Computed values

Ge1 H1 In1 Sr1 [P3m1, trigonal]
functional: MACE-MPA-0 (machine-learned potential)
mean atomic volume: 21.6 Å3/atom

Cr1 N1 Y2 [C2/m, monoclinic]
functional: r²SCAN
mean atomic volume: 20.5 Å3/atom

Br1 I2 K2 Na1 [Immm, orthorhombic]
functional: PBEsol
mean atomic volume: 37.4 Å3/atom

Au1 Pt1 Sr4 [P4/mmm, tetragonal]
functional: MACE-MPA-0 (machine-learned potential)
remark: without LO-TO splitting
highest Γ-point phonon frequency: 125 cm-1